DFT (r2SCAN) run on rhombohedral Na₂RhTeO₆ (space group R3) finished: atomic volume = 12.5 Å3/atom
r2SCAN+U run on monoclinic BaCaVF₇ (space group P2₁/c) finished: ∂E_g/∂p = -1.9 meV/GPa, calculated V(dE_g/dV) = 0.11 eV, calculated volume deformation potential of the minimum direct band gap = 0.11 eV, d ln μ/d ln V of the magnetic moment μ = 0.01, bulk modulus = 56.4 GPa
DFT (r2SCAN) run on LiTiVO5 (space group C2/c) finished: minimum vanadium–oxygen bond distance d_min = 1.70 angstrom, minimum titanium–oxygen bond distance d_min = 1.89 angstrom, minimum lithium–oxygen bond distance d_min = 1.93 angstrom
r2SCAN+rVV10 run on orthorhombic Ba₄BiOTe (space group Cmcm) finished: principal EFG component V_zz at the Bi site = 9.00 ×10²¹ V/m², η of the EFG at Bi = 0.42, Bi NQCC (absolute value) = 91.9 MHz, highest zero-field quadrupole resonance frequency of the Bi nuclei = 15.1 MHz, principal EFG component V_zz at the O site = 2.65 ×10²¹ V/m², η of the EFG at O = 0.11
r2SCAN+rVV10 shifted to the HSE06 gap run on Pa2SnS6 (space group C2/c) finished: long-wavelength index of refraction = 2.73, electronic contribution to the dielectric constant = 7.44, refractive index n (λ = 589 nm) = 3.17, zero-frequency electronic birefringence Δn(0) = 0.177, 589 nm birefringence = 0.268, direct-transition absorption onset at α = 1 × 10⁴ cm⁻¹ = 2.29 eV
DFT (r2SCAN) run on ZrCo5P2 (space group Immm) (remark: metallic, and in good metals electrons carry most of the heat) finished: B/G = 1.78, longitudinal sound velocity = 6.93 km s⁻¹, sound velocity v_T (shear mode) = 3.93 km s⁻¹, v_m = 4.37 km s⁻¹, θ_Debye = 572 K, minimal lattice thermal conductivity (k_min) = 1.6 W/mK
r2SCAN+U run on rhombohedral Na₃Np₄O₁₂ (space group R-3) finished: minimum neptunium–oxygen bond distance d_min = 1.96 angstrom, minimum sodium–oxygen bond distance d_min = 2.37 angstrom
DFT (r2SCAN) run on tetragonal Y₂ZrIr₄Ge₃ (space group P-4m2) finished: reflectance dip wavelength = 570 nm, reflectivity at the bottom of the spectral dip = 42 %
r2SCAN+rVV10 run on orthorhombic Sr₂BiSnS₅ (space group Cmc2₁) finished: N_4d(E_F) of Sr in states/(eV·Sr atom) = 0.041, N_6s(E_F) of Bi in states/(eV·Bi atom) = 0.002, N_6p(E_F) of Bi in states/(eV·Bi atom) = 0.51, N_5s(E_F) of Sn in states/(eV·Sn atom) = 0.17, N_5p(E_F) of Sn in states/(eV·Sn atom) = 0.070, N_3p(E_F) of S in states/(eV·S atom) = 0.081
DFT (r2SCAN) run on orthorhombic Cs₅PtAu₂ (space group Pbam) finished: g(E_F) = 0.60 per eV per atom
DFT (r2SCAN) run on tetragonal LaMg₄Si₂ (space group P4₂/mnm) (remark: metallic, and in good metals electrons carry most of the heat) finished: B/G = 1.36, longitudinal sound velocity = 6.11 km s⁻¹, sound velocity v_T (shear mode) = 3.72 km s⁻¹, v_m = 4.11 km s⁻¹, θ_Debye = 438 K, minimal lattice thermal conductivity (k_min) = 0.97 W/mK
DFT (r2SCAN) run on monoclinic Rb₂Li₂PbO₄ (space group C2/m) finished: Li NQCC (absolute value) = 0.140 MHz, highest zero-field quadrupole resonance frequency of the Li nuclei = 0.073 MHz, principal EFG component V_zz at the Pb site = 20.3 ×10²¹ V/m², η of the EFG at Pb = 0.89
DFT (r2SCAN) run on tetragonal Sr₄CaSi₃ (space group I4/mcm) finished: ε″ (interband, 0.5 eV) = 3.1, ε″ (interband, 0.75 eV) = 6.9, ε″ (interband, 1 eV) = 7.7, ε″ (interband, 1.25 eV) = 7.6, ε″ (interband, 1.5 eV) = 10, ε″ (interband, 2 eV) = 13
DFT (r2SCAN) run on tetragonal LaOsSi (space group P4/nmm) finished: reflectance dip wavelength = 710 nm, reflectivity at the bottom of the spectral dip = 36 %
r2SCAN+rVV10 run on C2H2N6 (space group P21/c) finished: average Bader volume per C atom = 6.3 Å³, average Bader volume per H atom = 2.2 Å³, average Bader volume per N atom = 12.7 Å³
DFT (r2SCAN) run on Zr6CuAl (space group I4/mmm) finished: average Bader volume per Zr atom = 21.0 Å³, average Bader volume per Cu atom = 19.9 Å³, average Bader volume per Al atom = 22.6 Å³